Calculated properties

According to r²SCAN+rVV10, RbCoP in P4/nmm, tetragonal has a crystallographic density D_x of 3.70 g/cm³, an energy above the lowest-energy combination of other phases of 10 meV atom⁻¹, a cohesion energy of 3.59 eV per atom and a N(E_F) of 0.48 per eV per atom.
According to r²SCAN+rVV10, MoTeO5 in Pc, monoclinic (treated as non-magnetic) has a crystallographic density D_x of 5.16 g/cm³ and a cohesion energy of 4.86 eV per atom.
At the r2SCAN level, ScOF in R-3m, rhombohedral shows a crystallographic density D_x of 4.09 g/cm³ and a cohesion energy of 6.58 eV per atom.
According to r2SCAN, Li9MgB9 in Cm, monoclinic has a crystallographic density D_x of 1.55 g/cm³, an energy above the lowest-energy combination of other phases of 31 meV atom⁻¹, a cohesion energy of 3.96 eV per atom and a N(E_F) of 0.16 per eV per atom.